Calculated properties

* CSiO₄ (space group P2₁, No. 4), neutral V_O (site 2 of 4), 24 atoms per supercell: GGA-PBEsol theoretical widest gap near the Fermi level 5.402 eV, theoretical gap between filled and empty levels 5.402 eV
* Ca₂SnO₄ (space group Pbam, No. 55), Au_Sn, 1/4 substitution: r2SCANh (remark: doubtful) theoretical widest gap near the Fermi level 1.434 eV [experimental value: undoped Ca2SnO4 (Pbam): band gap = 5.05 eV]